DFT results

## monoclinic AlInB$_{4}$N$_{2}$Sb$_{4}$ [Cm, monoclinic]
vdW-DF3-opt1 results
remark: doubtful: it includes the strain energy of another functional's geometry
enthalpy of mixing ΔH$_{mix}$ from the P3m1 end members AlB$_{2}$NSb$_{2}$ and InB$_{2}$NSb$_{2}$: -14.72 meV/atom